[PBEsol on r2SCAN geometries] Sb atom inserted into amorphous Ta2N, seeded in the largest open-volume sites and relaxed, site-averaged (remark: not checked against measurements; a learned potential made the glass; the glass settled further at some sites): heat of solution relative to bulk Sb = 0.15 eV
[r2SCAN on HSE06 geometries] ZnO, V_O center, charge +1, spin 1/2, about C3v symmetry, nucleus: Zn with 3 O at 1.93 to 1.94 Å, with the most spin, mean of 3 alike (remark: this charge is never the stable one; the isotropic part lacks core polarization): isotropic part of the zinc-67 hyperfine coupling = 65.9 MHz, Zn-67 anisotropic HFCC A_dip (A∥ = A_iso + 2A_dip) = 5.53 MHz
[r2SCAN-D4/SMD//B3LYP-D4 with no outer waters] complexation equilibrium [Co(H2O)6]²⁺ + C2O4²⁻ ⇌ [Co(C2O4)(H2O)4] + 2 H2O in water, ligand, in any protonation state: oxalate (remark: the same calculation in ωB97M-V/SMD missed its lab check; the method's mean absolute error on like measurements is 8.8 log units): log10 of the complex formation constant at 25 °C = 14.9
[PBE0-D3(BJ) on r2SCAN+rVV10 geometries] amorphous organosilica (SiCOH) with a quarter of its siloxane linkages replaced by Si-CH2-Si (represented by Si32C16O48H32), reaction Si-C + H2 → Si-H + H-C of one molecule with one Si-C bond, scission of a representative 1.88 Å bond, with 2 O and 2 C around the attacked silicon and 2 H and 2 Si around the leaving carbon, whose other bonds lie 107°, 108° and 118° from it (remark: barely checked against measurements; the glass is a bond-switching model; other bonds change too; probably about 0.2 eV too low, to judge by coupled cluster on molecules): reaction barrier measured from the free molecule and the empty glass = 2.92 eV, activation energy relative to the molecule's lowest-energy state next to the bond = 3.05 eV
[r2SCAN on r2SCAN+rVV10 geometries] amorphous SiO2 containing one OH for every six silicon atoms (simulated as Si36O75H6), reaction Si-O + H2 → Si-H + H-O of one molecule with one Si-O bond, for one 1.64 Å Si–O bond chosen for its low-energy transition state, attacked Si coordinated by 4 O, leaving O by 2 Si, Si–O–Si angle 120° (remark: the same calculation in r2SCAN+rVV10 missed its lab check on reaction energies; the glass is a bond-switching model): reaction energy ΔE referenced to the isolated molecule and the bare glass, negative if favorable = 0.85 eV
[r2SCAN+rVV10] a single Ru adatom at an A step (with a square microfacet), with Ta in every third site of its edge, of Ru(0001) (remark: the program warned about an electronic state; the slab's magnetism may be an artefact; the added element's arrangement is assumed): adatom energy at the step bottom relative to the terrace = -1.274 eV
[RPBE//rev-vdW-DF2] decomposition of surface-bound CH to atomic C and H on the silicon-terminated (10-12) facet of TaSi2 (remark: the surface itself rearranges): ETS − EIS, with the adsorbed reactant as initial state = 1.58 eV
[r2SCAN ΔSCF on r2SCAN+rVV10 geometries] bare TiN(100), F atom (bonded to Ti of the surface; one of 2 alike) of reacted F2 (split into 2 × F (on Ti)), coverage 0.86 per nm² (remark: its lab check passed, but had no case like this; other products may be lower): F 1s core-level binding energy relative to EF (calibrated against one experimental peak) = 683.89 eV
[optB88-vdW//r2SCAN+rVV10] clean (110) facet of W, HfI4 adsorbed on a full inhibitor layer of aniline (bound by aniline → C6H6N* + ½ H2; 2.0 per nm²), surface cell area 1.48 nm² (remark: not checked against measurements; the inhibitors move aside, over an unknown barrier): adsorption energy of the intact molecule, negative when bound = -2.74 eV
[optB88-vdW//r2SCAN+rVV10] bare Si-Co-Si-terminated CoSi2(111) surface, inhibitor layer of (dimethylamino)trimethylsilane (bound by SiMe3(NMe2) → SiC5H14N* + H*), surface cell area 1.10 nm² (remark: r2SCAN+rVV10 missed its lab check on layers' densities and losses): θ_sat, until sites run out or further molecules gain over 0.6 eV less than the first = 2.7 molecules per nm²
[r2SCAN+rVV10] hexafluorobutadiene adsorbed on α-cristobalite SiO2(101) with 2.4 OSiMe3 and 2.4 OH per nm², not dissociated, surface concentration 0.61E14 cm-2 (remark: one of several forms of this termination; at best metastable, as a reacted form is lower in r2SCAN+rVV10): total Bader charge summed over the adsorbate atoms, net of nuclear charge = -0.04 e, adsorption-induced vacuum level shift = 0.14 eV
[r2SCAN + T-matrix and Boltzmann transport] zinc-blende InP [F-43m], Y on In's site, neutral, 1e20 defects/cm³ (remark: this method missed its lab check): average phonon-defect scattering rate at 0.5 THz = 0.11 ns⁻¹, average phonon-defect scattering rate at 1 THz = 2.7 ns⁻¹, average phonon-defect scattering rate at 1.5 THz = 31 ns⁻¹, average phonon-defect scattering rate at 2 THz = 36 ns⁻¹, average phonon-defect scattering rate at 3 THz = 9.9 ns⁻¹
[ωB97M-V//ωB97X-D3(BJ)] gaseous BEtCl2, name: dichloro(ethyl)borane: change in cation energy upon geometry optimization from the neutral structure = -0.83 eV
[CCSD(T)//ωB97X-D3(BJ)] gas-phase dissociative electron attachment e⁻ + CrO2HEt → CrO2H⁻ + C2H5 (remark: not checked against measurements; some of this molecule's thresholds have a large triples correction): thermochemical threshold at 0 K = -0.14 eV
[PBE0-D3(BJ)] the gas-phase reaction Fe(dmp)2 → Fe(dmp) + dmp, dmp: 3-dimethylaminopropyl (remark: not checked against measurements; a ground state's spin is unsure): BDE at 298 K = 322.0 kJ/mol, reaction entropy ΔSr (298 K, 1 bar) = 222 J/(mol K)
[r2SCAN+rVV10 with HSE06 band edges] 1T-HfS2 [P-3m1], interstitial C (remark: a lower state may be missing; a charge may not be stable): 0–0 transition energy for hole capture starting from charge state -1 = 0.96 eV, relaxation energy for hole capture in charge state -1 = 0.63 eV, average phonon energy for hole capture in charge state -1 = 40 meV, classical barrier for nonradiative hole capture in charge state -1 = 0.05 eV